First-principles data

Task: estimate the PBEsol result for the (0 1 0) facet of monoclinic Ti3C2O [#12] (9.1 Å thick).
Answer: work function Φ 3.29 eV

Task: estimate the HSE06 result for the (10-10) facet of rhombohedral In5Sn [#155] (9.9 Å thick) (remark: doubtful).
Answer: work function Φ 3.98 eV